DFT results

With DFT-r2SCAN, we obtain for tetragonal La4TaN5 in I4 a quadrupole coupling size (Ta) of 2853 MHz and a highest NQR line (Ta) of 611 MHz.

Calculations on monoclinic RbNaThSe3 in P21/m with r2SCAN+rVV10 yield a quadrupole coupling size (Na) of 0.692 MHz, a highest NQR line (Na) of 0.399 MHz, a field gradient Vzz (Th) of 12.7 ×10²¹ V/m², a field gradient's asymmetry (Th) of 0.09, a quadrupole coupling size (Th) of 956 MHz and a highest NQR line (Th) of 286 MHz.

With r2SCAN+U, we obtain for orthorhombic Lu211 in Pnma a quadrupole coupling size (Cu) of 69.9 MHz and a highest NQR line (Cu) of 34.9 MHz.

With DFT-r2SCAN, we obtain for NbRh3Ga2 in P4/mmm a quadrupole coupling size (Ga) of 6.29 MHz and a highest NQR line (Ga) of 3.15 MHz.

Calculations on monoclinic Ca(HF)(AsF6)2 in P21/c with DFT-r2SCAN yield a quadrupole coupling size (H) of 0.295 MHz and a highest NQR line (H) of 0.222 MHz.

Calculations on tetragonal Ba5Sr2MgZn2 in P4/mbm with DFT-r2SCAN yield a quadrupole coupling size (Mg) of 1.46 MHz, a highest NQR line (Mg) of 0.424 MHz, a field gradient Vzz (Zn) of -2.48 ×10²¹ V/m², a field gradient's asymmetry (Zn) of 0.86, a quadrupole coupling size (Zn) of 7.31 MHz and a highest NQR line (Zn) of 1.98 MHz.

Calculations on tetragonal Cu2Au6Zn in P42/mnm with DFT-r2SCAN yield a quadrupole coupling size (Zn) of 5.39 MHz and a highest NQR line (Zn) of 1.53 MHz.

With DFT-r2SCAN, we obtain for CoNi in C2/m a quadrupole coupling size (Ni) of 2.43 MHz and a highest NQR line (Ni) of 1.35 MHz.

With r2SCAN+U, we obtain for CuZnNiF6 in P42nm a quadrupole coupling size (Zn) of 9.62 MHz, a highest NQR line (Zn) of 2.61 MHz, a field gradient Vzz (Ni) of -3.91 ×10²¹ V/m², a field gradient's asymmetry (Ni) of 0.02, a quadrupole coupling size (Ni) of 15.3 MHz and a highest NQR line (Ni) of 7.65 MHz.

Calculations on LaAuZn2Ge in I4mm with DFT-r2SCAN yield a quadrupole coupling size (Zn) of 8.18 MHz, a highest NQR line (Zn) of 2.17 MHz, a field gradient Vzz (Ge) of 5.03 ×10²¹ V/m², a field gradient's asymmetry (Ge) of 0.00, a quadrupole coupling size (Ge) of 23.9 MHz and a highest NQR line (Ge) of 3.98 MHz.

With r2SCAN+rVV10, we obtain for monoclinic C6H18I2N2 in P21/c a quadrupole coupling size (I) of 137 MHz and a highest NQR line (I) of 39.6 MHz.

Calculations on tetragonal Nb2VRh9 in P4/mmm with DFT-r2SCAN yield a quadrupole coupling size (V) of 0.133 MHz and a highest NQR line (V) of 0.029 MHz.

Calculations on α-MoB2 in P6/mmm with DFT-r2SCAN yield a quadrupole coupling size (B) of 0.371 MHz and a highest NQR line (B) of 0.185 MHz.

Calculations on tetragonal Y2ZrInN in P4/mmm with DFT-r2SCAN yield a quadrupole coupling size (N) of 0.849 MHz and a highest NQR line (N) of 0.637 MHz.

With DFT-r2SCAN, we obtain for orthorhombic K2Ni3S4 in Fddd a quadrupole coupling size (S) of 3.74 MHz and a highest NQR line (S) of 1.93 MHz.

With r2SCAN+rVV10, we obtain for orthorhombic CuInTiTe3 in Cmcm a quadrupole coupling size (In) of 14.7 MHz, a highest NQR line (In) of 2.46 MHz, a field gradient Vzz (Ti) of -2.32 ×10²¹ V/m², a field gradient's asymmetry (Ti) of 0.58, a quadrupole coupling size (Ti) of 13.9 MHz and a highest NQR line (Ti) of 2.87 MHz.

Calculations on orthorhombic HfZr2Co in Cmcm with DFT-r2SCAN yield a quadrupole coupling size (Zr) of 21.1 MHz, a highest NQR line (Zr) of 6.33 MHz, a field gradient Vzz (Co) of 7.66 ×10²¹ V/m², a field gradient's asymmetry (Co) of 0.08, a quadrupole coupling size (Co) of 77.8 MHz and a highest NQR line (Co) of 16.7 MHz.

With DFT-r2SCAN, we obtain for tetragonal Hf2ZrNb in P4/mmm a quadrupole coupling size (Zr) of 18.6 MHz, a highest NQR line (Zr) of 5.59 MHz, a field gradient Vzz (Nb) of 6.86 ×10²¹ V/m², a field gradient's asymmetry (Nb) of 0.00, a quadrupole coupling size (Nb) of 53.1 MHz and a highest NQR line (Nb) of 8.84 MHz.

With DFT-r2SCAN, we obtain for monoclinic CaZr(AsO4)2 in C2/m a quadrupole coupling size (Zr) of 36.7 MHz, a highest NQR line (Zr) of 10.8 MHz, a field gradient Vzz (As) of -8.39 ×10²¹ V/m², a field gradient's asymmetry (As) of 0.06, a quadrupole coupling size (As) of 63.1 MHz and a highest NQR line (As) of 31.6 MHz.

With DFT-r2SCAN, we obtain for GdHTe in P-6m2 a quadrupole coupling size (H) of 0.025 MHz, a highest NQR line (H) of 0.019 MHz, a field gradient Vzz (Te) of 8.22 ×10²¹ V/m² and a field gradient's asymmetry (Te) of 0.00.

With DFT-r2SCAN, we obtain for tetragonal ScRu2Ge2 in I4/mmm a quadrupole coupling size (Ru) of 61.2 MHz, a highest NQR line (Ru) of 18.3 MHz, a field gradient Vzz (Ge) of 5.16 ×10²¹ V/m², a field gradient's asymmetry (Ge) of 0.00, a quadrupole coupling size (Ge) of 24.5 MHz and a highest NQR line (Ge) of 4.08 MHz.

With r2SCAN+rVV10, we obtain for monoclinic ordered Na0.5Li0.5ZnCl3 in C2/c a quadrupole coupling size (Li) of 0.090 MHz, a highest NQR line (Li) of 0.045 MHz, a field gradient Vzz (Zn) of -3.07 ×10²¹ V/m², a field gradient's asymmetry (Zn) of 0.71, a quadrupole coupling size (Zn) of 9.06 MHz and a highest NQR line (Zn) of 2.52 MHz.

Calculations on hexagonal Ti6NiSb2 in P-62m with DFT-r2SCAN yield a quadrupole coupling size (Sb) of 77.1 MHz and a highest NQR line (Sb) of 23.1 MHz.

With r2SCAN+U, we obtain for rhombohedral Al2VO(BO3)2 in R32 a quadrupole coupling size (V) of 3.31 MHz, a highest NQR line (V) of 0.709 MHz, a field gradient Vzz (B) of 2.69 ×10²¹ V/m², a field gradient's asymmetry (B) of 0.00, a quadrupole coupling size (B) of 2.64 MHz and a highest NQR line (B) of 1.32 MHz.

With r2SCAN+rVV10, we obtain for trigonal CsBiCdI6 in P312 a quadrupole coupling size (Bi) of 8.69 MHz, a highest NQR line (Bi) of 1.45 MHz, a field gradient Vzz (Cd) of -0.52 ×10²¹ V/m², a field gradient's asymmetry (Cd) of 0.00, a field gradient Vzz (I) of -31.9 ×10²¹ V/m² and a field gradient's asymmetry (I) of 0.74.

With DFT-r2SCAN, we obtain for tetragonal ordered Hf0.5Zr0.5PtCuIn in P-4m2 a quadrupole coupling size (Zr) of 1.95 MHz, a highest NQR line (Zr) of 0.585 MHz, a field gradient Vzz (Cu) of 0.47 ×10²¹ V/m², a field gradient's asymmetry (Cu) of 0.88, a quadrupole coupling size (Cu) of 2.51 MHz and a highest NQR line (Cu) of 1.40 MHz.

With DFT-r2SCAN, we obtain for monoclinic Bi3TiSbO9 in P21 a quadrupole coupling size (Sb) of 109 MHz and a highest NQR line (Sb) of 31.8 MHz.

Calculations on KInSiSe3 in P-1 with r2SCAN+rVV10 yield a quadrupole coupling size (In) of 155 MHz, a highest NQR line (In) of 25.4 MHz, a field gradient Vzz (Si) of 1.92 ×10²¹ V/m² and a field gradient's asymmetry (Si) of 0.88.

Calculations on orthorhombic La4BiNSe2 in Cmcm with r2SCAN+rVV10 yield a quadrupole coupling size (N) of 0.543 MHz, a highest NQR line (N) of 0.429 MHz, a field gradient Vzz (Se) of 1.88 ×10²¹ V/m² and a field gradient's asymmetry (Se) of 0.67.

Calculations on Sr2AlSbS5 in Cmc21 with DFT-r2SCAN yield a quadrupole coupling size (Sb) of 229 MHz and a highest NQR line (Sb) of 68.8 MHz.

Calculations on monoclinic LaPdScTe3 in P21/m with r2SCAN+rVV10 yield a quadrupole coupling size (Sc) of 4.06 MHz and a highest NQR line (Sc) of 0.827 MHz.

Calculations on orthorhombic Rb4Cu2BiAs in Amm2 with r2SCAN+rVV10 yield a quadrupole coupling size (Bi) of 70.2 MHz, a highest NQR line (Bi) of 11.2 MHz, a field gradient Vzz (As) of 3.23 ×10²¹ V/m², a field gradient's asymmetry (As) of 0.85, a quadrupole coupling size (As) of 24.3 MHz and a highest NQR line (As) of 13.5 MHz.